According to RPBE, an isolated copper adatom on the (111) surface of nickel subjected to 1.5% tensile biaxial strain has an adatom–Ni bond length (shortest) at the lowest-barrier diffusion transition state of 2.35 Å, an adatom height at the transition state of the easiest hop, relative to the clean surface's outermost atom of 1.89 Å, a QTAIM (Bader) charge at the saddle point of the lowest-barrier hop of 0.06 e and an abs(μ$_{spin}$) on the adatom (Hirshfeld, easiest-hop saddle) of 0.04 μ_B.